Computed values

Within HSE06, In₄NiSr (1 1 0) (space group Cmcm, no. 63) (film 12.9 angstroms in thickness) is found to have an E_vac − EF of 3.5 eV.

The (001) surface of Ta2MoGe2Si4 (space group C2) (19.8 Å film) was studied in PBEsol, where its E_vac − EF equals 4.2 eV.

Within r2SCAN+D3(BJ)-ATM, Ge₂Zn₂Zr (0 0 1) (space group Cmcm, no. 63) (film 9.5 angstroms in thickness) is found to have an E_vac − EF of 4.5 eV.

The (010) surface of Sr2ScZrO6 (space group P21/c) (8.7 Å film) was studied in HISS, where its E_vac − EF equals 7.4 eV.